* ZnO, Ag at the Zn position adjacent to a Zn vacancy defect, charge +1, spin 1, about C1 symmetry, nucleus: Zn with 4 O at 1.94 to 2.02 Å, 3.97 Å from the atom with the most spin: DD-PBE0 on HSE06 geometries (remark: the ground state is unsure) eQV_zz/h (⁶⁷Zn) 18.4 MHz, net spin within the atom's Voronoi cell 0.008 electrons
* protonolysis reaction ZrCl4 + HN(CH3)2 → Zr(N(CH3)2)Cl3 + HCl in the gas phase: PBE0-D3(BJ)//ωB97X-D3(BJ) (remark: the same calculation in ωB97M-V missed its lab check on activation energies; the saddle lies below the separated products) activation enthalpy ΔH‡ at 298 K for the singlet pathway from isolated reactants 49.9 kJ mol⁻¹
* Ru(0001), with a quarter layer of O in hcp hollows (2×2), band of the Ru-C stretch of CH bonded to two C and Ru (mixed with the skeletal bend at CH bonded to two C and Ru; one mode per cell) at the reacting site after the step RuCp2 → Ru(C5H5)* + C5H5*, 1.0 nm² cell: rev-vdW-DF2 (remark: another conformer than in r2SCAN+rVV10; the product may have lower forms) ⟨d⟩ of the stretching bonds 2.197 Å
* fluorine at the coincidence-lattice interface of copper (111) with the titanium-terminated (111) face of TiN, one impurity atom per 0.66 nm², near-coincidence match of 4:3 surface cells, in-plane rotation 30°, misfit accommodated by straining TiN -2.4% and -2.4%: r2SCAN (remark: not checked against measurements; an idealized interface, with no sites tried inside the TiN; the conductor would break within itself first) free-surface segregation energy of a solute from a substitutional site in bulk Cu to the Cu fracture surface (negative if bound) -2.42 eV
* Ni(111) with an adatom, reaction Ni* + 2 HCl(g) + 2 N2H4(g) → NiCl2(N2H4)2(g) + H2(g) at the added Ni atom (originally bonded to 3 Ni), 1.30 nm² cell: rev-vdW-DF2//r²SCAN+rVV10 (remark: not checked against measurements; another spin state is close in energy) ΔE_rxn per atom removed (overall reaction) -2.71 eV
* monoclinic HfO2 (P21/c), interstitial Ir, charge 0, spin 1/2, about C1 symmetry, nucleus: Ir with 4 O at 2.07 to 2.47 Å and 4 Hf at 2.51 to 2.83 Å, part of the defect and with the most spin: r²SCAN on HSE06 geometries (remark: this charge is never the stable one) net spin within the atom's Voronoi cell 0.547 electrons
* [Au(CH3N5)2(OH)2]⁺ cation in water, square planar, singlet, ligand bound by 2 ring N, protonated at ring N ×2; ligand, in any protonation state: 5-aminotetrazolate: ωB97M-V/SMD//B3LYP-D4 with 12 explicit outer waters total IAO charge on the outer water molecules 0.20 e
* a free-standing (001) film of 6 cation layers cut from polar orthorhombic (Pca21) Hf0.5Zr0.5O2, polar axis c, Hf and Zr in alternate planes, 1×2 cell, with 2 × (OH⁻ added on the positive face and H⁺ added on the negative face), doped with 1 N for O and 1 F for O per 53 Å² cell, dopants in the outermost cation layer at the polarization's positive face: PBEsol on r²SCAN+rVV10 geometries (remark: not checked against measurements; includes a lasting rearrangement of the host) solution energy of N taking up HF and NH3 and giving off H2O 0.192 eV per N
* La/V-codoped ZrO2 in the antipolar Pbca phase, 9.38 cation% La and 9.38 cation% V, fully relaxed Zr26La3V3O64 supercell, one special quasi-random structure: HSE06 on r²SCAN+rVV10 geometries (remark: not checked against measurements; the polar phase is strongly distorted) energy difference from the polar Pca2_1 phase, E − E(Pca2_1) 57.2 meV per formula unit
* dissociation of adsorbed COOH into adsorbed CO and OH on Si/Ti-terminated C54-TiSi2(131) (axis setting a < b < c): RPBE//rev-vdW-DF2 intrinsic activation energy of the surface step, from the adsorbed reactant 0.45 eV
* orthorhombic NiSi (Pnma, No. 62), vanadium diffusing interstitially, c > a > b: r2SCAN Bader atomic charge of vanadium in the transition-state configuration 1.06 e, μ(V) at the transition state 1.49 μB, relaxation volume ΔV_rel at the transition state 18.6 Å3, closest V-Ni contact in the saddle-point configuration 2.31 Å, closest V-Si contact in the saddle-point configuration 2.41 Å
* F-terminated Si(100)-(2×1) (one F per dimer atom), surface Si atom (bonded to F and 2 Si, and to F of the adsorbate; 1.5 Å below the adsorbate-free surface's top heavy atom) beside reacted ClF3 (split into Cl (on Si) and 3 × F (on Si)), areal coverage of 0.85 per square nanometer: r²SCAN ΔSCF on r²SCAN+rVV10 geometries (remark: other products may be lower) Si 2p3/2 binding energy (referenced to the vacuum level of the adsorbate-free surface, calibrated to one measured line) 107.71 eV, Si 2p3/2 chemical shift referenced to the substrate's own Si 2p3/2 line 2.17 eV, initial-state contribution to the Si 2p3/2 core-level shift relative to the substrate peak 1.22 eV, relaxation contribution to the Si 2p3/2 chemical shift with respect to the substrate peak 0.95 eV
* amorphous Ga2O3, O atom (of a hydroxyl; neighbours Ga at 1.88 Å (which has 4 O), Ga at 1.96 Å (5 O); H at 0.982 Å; 0.98 Å from the defect) at interstitial H (charge +1; as a hydroxyl; nearest metals Ga at 2.5 Å, Ga at 2.5 Å, Ga at 2.7 Å, Ga at 2.9 Å and Ga at 3.1 Å), 1 eV broadening, energy scale calibrated to ZnO's measured peak: r²SCAN with half a core hole (remark: such values missed their lab check; a learned potential made the glass) O K-edge absorption onset at a cross section of 0.25 Mb 534.33 eV, center of gravity of the O K-edge absorption from 528 to 548 eV 540.81 eV, O K-edge XAS peak position (1st of 4 peaks) 536.2 eV, O K-edge photoabsorption peak location (no. 2 of 4) 539.7 eV, E_peak (O K-edge absorption, peak 3 of 4) 543.7 eV, O K-edge NEXAFS peak position (4th of 4) 547.1 eV
* hexagonal TaN (P-6m2, No. 187), Na interstitial defect: r2SCAN (remark: a structure wasn't relaxed in its final electronic state) q_Bader(Na) 0.67 e, local magnetic moment on Na 0 μB, relaxation volume 13.5 Å3, minimum Na-N distance 1.89 Å, minimum Na-Ta distance 2.34 Å
* α-cristobalite SiO2(101) with 4.9 single silanols per nm², band of the O-H stretch of OH bonded to Al and Hf (one mode per cell) at the reacting site after the step Hf-O-H* + AlMe3 → Hf-O-AlMe2* + CH4 (earlier: HfCl4 binds at O-H and loses Cl as HCl, then H2O replaces the grafted group's Cl with OH, releasing HCl (three times)), 1.6 nm² cell: PBEsol (remark: not checked against measurements; the product may have lower forms) IR intensity per cell from the dynamic dipole normal to the surface 25 km/mol
* a-InGaZnO (In:Ga:Zn = 1:3:6), O atom (bonded to 4 Zn; to 5 Zn without the defect; 3.06 Å from the defect) at an O vacancy holding one H (charge +1; as H on metal; the missing O was bonded to 1 Ga and 3 Zn; nearest metals Zn at 1.7 Å, Zn at 2.1 Å, Ga at 2.7 Å, Zn at 2.7 Å and Ga at 3.5 Å): r2SCAN (remark: such values missed their lab check; a learned potential made the glass; the sign means little, as η is near 1) electric quadrupole coupling constant C_Q of the O-17 nucleus -2.62 MHz, EFG asymmetry parameter η 0.91
* gas-phase dissociative ionization e⁻ + In(NMe2)3 → In(NMe2)2 + NMe2⁺ (rearranged) + 2 e⁻: ωB97M-V//ωB97X-D3(BJ) (remark: not checked against measurements) thermochemical onset at 0 K 8.13 eV
* amorphous InGaZnO4 of low density (5.24 g/cm³), H atom (neighbours Ga at 1.52 Å (which has 3 O), Zn at 1.94 Å (4 O); nearest O at 2.05 and 2.73 Å) at an O vacancy with one H 3.1 Å away (charge -1; as H on metal; the missing O was bonded to 1 In, 2 Ga and 1 Zn; the metals nearest to the vacant site are Zn at 1.6 Å, In at 2.0 Å, Ga at 2.3 Å, In at 3.2 Å and Ga at 3.4 Å): HSE06 on r²SCAN geometries (remark: such values missed their lab check, which had only other elements; a learned potential made the glass; it may ionize in a larger cell; metals trap two of the electrons, and in HSE06 such forms are almost never as stable as charge +1) C_Q(²H) 0.085 MHz, EFG asymmetry parameter η 0.21
* hexagonal Co (P6_3/mmc, No. 194), (0001)[1-100] shear at a constant hydrostatic pressure of 4 GPa, other stress components relaxed, stress and strain relative to the hydrostatic state: PBEsol shortest Co–Co bond length at peak stress among bonds present in the unstrained crystal 2.36 Å, maximum Co-Co distance at maximum stress among pairs that are neighbors at zero strain 2.61 Å
* CoSi2(111) (Si/Co/Si trilayer termination) + 3.6 Br/nm² (adsorbed on the bare surface), reaction HBr(g) → Br(surface) + 1/2 H2(g), 1.10 nm² surface cell: RPBE//r²SCAN+rVV10 (remark: not checked against measurements) mean ΔE_rxn from zero up to this coverage -0.71 eV
* α-Al2O3, La at the Al position adjacent to Zr at the Al position, charge +2, spin 1/2, about C1 symmetry, nucleus: O with 4 Al at 1.83 to 1.97 Å, 2.73 Å from the atom with the most spin: HSE06 p contribution to the site's PAW-sphere spin magnetisation 0.023 electrons
* cubic rocksalt (B1) ZnO with 33.3% manganese substitution on the cation sublattice, fully relaxed Zn32Mn16O48 supercell, one special quasi-random structure: r²SCAN+rVV10 (remark: not checked against measurements) a-axis length 4.313 Å
* orthorhombic Sb2Se3 (Pnma, No. 62), Si interstitial defect: r²SCAN+rVV10 with HSE06 band edges (remark: a further charge may be stable; a lower state may be missing) most positive thermodynamically stable charge state 4 e, minimum stable charge state 0.00 e
* zincblende GeSi (F-43m, No. 216), Rh at the Ge position, ordered structure, neutral charge state with 1 unpaired electron: r2SCAN (remark: rough, as its electronic state depends on the k-points) distance of the rhodium atom from its nominal lattice position 0.09 Å
* reactant complex for gas-phase abstraction from Ta(CH3)3Cl2 by CF3 to give Ta(CH2)(CH3)2Cl2 and CHF3, spin multiplicity 2: r²SCAN-D4//ωB97X-D3(BJ) (remark: not checked against measurements) enthalpy change from the free reactants at 298 K -7.1 kJ mol⁻¹
* one Ar atom on free-standing monolayer 1H-MoS2 with one Mo vacancy, at the transition state for passing through: r²SCAN+rVV10 average in-plane outward relaxation of the nearest Mo atoms away from the guest 0.13 Å
* gas-phase abstraction Ru(CH3)Cp(CO)2 + NH2 → Ru(CH2)Cp(CO)2 + NH3: transition-state theory with Eckart tunneling on PBE0-D3(BJ)//ωB97X-D3(BJ) (remark: not checked against measurements) log10(k_∞/cm³ molecule⁻¹ s⁻¹) at 100 °C -13.7, log10(k_∞/cm³ molecule⁻¹ s⁻¹) at 200 °C -13.6, log10(k_∞/cm³ molecule⁻¹ s⁻¹) at 300 °C -13.5, log10(k_∞/cm³ molecule⁻¹ s⁻¹) at 400 °C -13.4
* BaTiO3-based perovskite alloy with 3 Y on the Ba sublattice and 3 Al on the Ti sublattice per 8 formula units, single SQS, zero stress, space group P1: r²SCAN+rVV10 (remark: not checked against measurements) mean Al–X distance (X = bonded atom) 1.945 Å, minimum bond length around Al 1.899 Å, effective coordination number (ECN) of aluminum 6, largest aluminum shift from the ideal position 0.06 Å, largest oxygen shift from the ideal position 0.40 Å
* [Te(PO4)(OH)5]²⁻ dissolved in water, octahedral, singlet, ligand bound by 1 phosphoryl O; ligand, in any protonation state: phosphate: ωB97M-V/SMD//B3LYP-D4 with no outer waters intrinsic atomic orbital (IAO) charge of the Te atom 2.81 e, Σq_IAO over the PO4 ligand -2.26 e, IAO charge per coordinated OH group (avg.) -0.51 e, IAO partial charge of the most positively charged hydrogen atom 0.414 e
* ZnTe, Fe interstitial defect: HSE06 (remark: the guest may have taken a host atom's site) d_NN(Fe–Zn) at q = 0 2.40 Å, d_NN(Fe–Zn) at q = -1 2.46 Å
* (111)-oriented bixbyite In2O3 with a bare surface, Si atom (in F3Si; bonded to 3 F, and to O of the surface) of reacted SiF4 (split into F3Si (on O) and F (on In)), areal coverage of 0.56 per square nanometer: PBEsol ΔSCF on r²SCAN+rVV10 geometries (remark: its lab check passed, but had no case like this; other products may be lower) Si 2p3/2 binding energy (referenced to the vacuum level of the adsorbate-free surface, calibrated to one measured line) 108.68 eV
* interfacial V in the Cu(111)/bcc-Ta(110) coincidence-lattice supercell, solute coverage 1 atom per 0.78 nm², 14:10 coincidence cell, 10.2° rotation, Ta strained 3.1% and -2.7%: RPBE (remark: not checked against measurements; an idealized interface, with no sites tried inside the Ta) impurity segregation energy from substitutional solution in bulk copper, energetically most favourable site (negative if bound) -0.48 eV